Calculations on the reaction MoCp2Cl2(g) + 10/3 N2O(g) → Mo(s) + 4/3 CpH(g) + 10/3 CO(g) + 10/3 N2(g) + 2 HCl(g) with RPBE//rev-vdW-DF2 (remark: this method missed its lab check, putting depositions too far uphill) yield an electronic reaction energy of -4.02 eV, a reaction free energy with each gas at 1 bar (200 °C) of -8.96 eV, a reaction free energy with each gas at 1 bar (300 °C) of -9.86 eV and a reaction free energy with each gas at 1 bar (400 °C) of -10.76 eV.
With optB88-vdW//rev-vdW-DF2, we obtain for the reaction Mo(C6H6)2(g) + 4 SiH3Cl(g) → MoSi2(s) + C6H6(g) + 2 SiCl2(g) + 3 C2H2(g) + 6 H2(g) (remark: this method missed its lab check, putting depositions too far uphill) an electronic reaction energy of 6.70 eV, a reaction free energy with each gas at 1 bar (200 °C) of 1.53 eV, a reaction free energy with each gas at 1 bar (300 °C) of 0.56 eV and a reaction free energy with each gas at 1 bar (400 °C) of -0.41 eV.
With RPBE//rev-vdW-DF2, we obtain for the reaction Ni(EtCp)2(g) + 5 CH3CH(CH3)OH(g) → Ni(s) + 5 CH3C(CH3)O(g) + 7 C2H4(g) (remark: this method missed its lab check, putting depositions too far uphill) an electronic reaction energy of 2.92 eV, a reaction free energy with each gas at 1 bar (200 °C) of -2.87 eV, a reaction free energy with each gas at 1 bar (300 °C) of -3.92 eV and a reaction free energy with each gas at 1 bar (400 °C) of -4.96 eV.
With optB88-vdW//rev-vdW-DF2, we obtain for the reaction Rh(MeCp)(chd)(g) + 11/2 O3(g) → Rh(s) + C6H6(g) + 6 CO2(g) + 9/2 H2O(g) (chd: 1,3-cyclohexadiene) (remark: this method missed its lab check, putting depositions too far uphill) an electronic reaction energy of -42.44 eV, a reaction free energy with each gas at 1 bar (200 °C) of -45.59 eV, a reaction free energy with each gas at 1 bar (300 °C) of -46.29 eV and a reaction free energy with each gas at 1 bar (400 °C) of -46.98 eV.
Calculations on the reaction Ru(acac)2(CO)2(g) → Ru(s) + 6 CH2CO(g) + H2(g) (acac: acetylacetonate) with RPBE//rev-vdW-DF2 (remark: this method missed its lab check, putting depositions too far uphill) yield an electronic reaction energy of 7.24 eV, a reaction free energy with each gas at 1 bar (200 °C) of 1.68 eV, a reaction free energy with each gas at 1 bar (300 °C) of 0.70 eV and a reaction free energy with each gas at 1 bar (400 °C) of -0.28 eV.
Calculations on the reaction Ir(CH2CHCHCH2)Cp(g) + 10 H2O(g) → Ir(s) + CH2CHCHCH2(g) + 5 CO2(g) + 25/2 H2(g) with optB88-vdW//rev-vdW-DF2 (remark: this method missed its lab check, putting depositions too far uphill) yield an electronic reaction energy of 2.66 eV, a reaction free energy with each gas at 1 bar (200 °C) of -3.48 eV, a reaction free energy with each gas at 1 bar (300 °C) of -4.30 eV and a reaction free energy with each gas at 1 bar (400 °C) of -5.15 eV.
Calculations on the reaction Co(iPr-amd)2(g) + 4 SiH3Cl(g) → CoSi2(s) + 2 CH3CH(CH3)NCCH2(g) + 2 SiCl2(g) + 2 CH3CN(g) + C2H4(g) + 9 H2(g) (iPr-amd: N,N'-diisopropylacetamidinate) with RPBE//rev-vdW-DF2 (remark: this method missed its lab check, putting depositions too far uphill) yield an electronic reaction energy of 5.83 eV, a reaction free energy with each gas at 1 bar (200 °C) of -2.96 eV, a reaction free energy with each gas at 1 bar (300 °C) of -4.52 eV and a reaction free energy with each gas at 1 bar (400 °C) of -6.08 eV.
Calculations on the reaction of Ni(CH₂CHCH₂)₂(g) with 2 SiH₃CH₃(g) to give NiSi₂(s), 3 C₂H₄(g), C₂H₂(g) and 4 H₂(g) with r2SCAN+rVV10//rev-vdW-DF2 (remark: this method missed its lab check, putting depositions too far uphill) yield an electronic reaction energy of 2.74 eV, a reaction free energy with each gas at 1 bar (200 °C) of -0.70 eV, a reaction free energy with each gas at 1 bar (300 °C) of -1.32 eV and a reaction free energy with each gas at 1 bar (400 °C) of -1.95 eV.
Calculations on the reaction Ti(C6H6)2(g) + 3/2 SiH3Cl(g) → TiSi(s) + 2 C6H6(g) + 1/2 SiHCl3(g) + 2 H2(g) with optB88-vdW//rev-vdW-DF2 (remark: this method missed its lab check, putting depositions too far uphill) yield an electronic reaction energy of -1.62 eV, a reaction free energy with each gas at 1 bar (200 °C) of -2.70 eV, a reaction free energy with each gas at 1 bar (300 °C) of -2.91 eV and a reaction free energy with each gas at 1 bar (400 °C) of -3.13 eV.
Calculations on the reaction Cu(acac)2(g) + 15 H2O2(g) → Cu(s) + 2 CH2CO(g) + 6 CO2(g) + 20 H2O(g) (acac: acetylacetonate) with RPBE//rev-vdW-DF2 (remark: this method missed its lab check, putting depositions too far uphill) yield an electronic reaction energy of -45.77 eV, a reaction free energy with each gas at 1 bar (200 °C) of -54.38 eV, a reaction free energy with each gas at 1 bar (300 °C) of -56.05 eV and a reaction free energy with each gas at 1 bar (400 °C) of -57.68 eV.
With r2SCAN+rVV10//rev-vdW-DF2, we obtain for the reaction Pt(MeCp)(CH3)3(g) + 9 HCOOH(g) → Pt(s) + 18 CO(g) + 17 H2(g) (remark: this method missed its lab check, putting depositions too far uphill) an electronic reaction energy of 24.20 eV, a reaction free energy with each gas at 1 bar (200 °C) of 3.87 eV, a reaction free energy with each gas at 1 bar (300 °C) of 0.52 eV and a reaction free energy with each gas at 1 bar (400 °C) of -2.87 eV.
With RPBE//rev-vdW-DF2, we obtain for the reaction Hf(CH3O)(MeCp)2(CH3)(g) + SiHCl3(g) → HfSi(s) + 2 cyclo[C(CH2)CHCHCHCH](g) + CO(g) + H2(g) + CH4(g) + 3 HCl(g) (remark: this method missed its lab check, putting depositions too far uphill) an electronic reaction energy of 6.48 eV, a reaction free energy with each gas at 1 bar (200 °C) of 1.88 eV, a reaction free energy with each gas at 1 bar (300 °C) of 1.05 eV and a reaction free energy with each gas at 1 bar (400 °C) of 0.23 eV.